Simulation summary

An O atom (bonded to 1 In, 1 Ga and 1 Zn; 3.51 Å from the defect) at interstitial H (charge +1; as a hydroxyl; nearest metals Zn at 2.4 Å, In at 2.6 Å, In at 2.9 Å, In at 3.1 Å and Ga at 3.2 Å) in low-density a-InGaZnO4 model with ρ = 5.24 g·cm⁻³ was studied in HSE06 on r²SCAN geometries (remark: such values missed their lab check; a learned potential made the glass), where its NQCC C_Q for ¹⁷O equals 5.76 MHz.